Simulation summary

Ba2MoSnAs4 [P-1] | r2SCAN meta-GGA | volume 30 Å³ per atom
Ba₂V₃PF₂₄ [R3̄] | HSE06 hybrid DFT | volume 36 Å³ per atom